compound	symmetry	case	method	result
Na2CoNiO4	P-3m1	+0.8% biaxial strain in the (0001) plane	PBEsol	volume 10 Å³/atom
MgSiSe3	Cm	at 1.5 GPa	optB86b-vdW	theoretical band gap 0.8 eV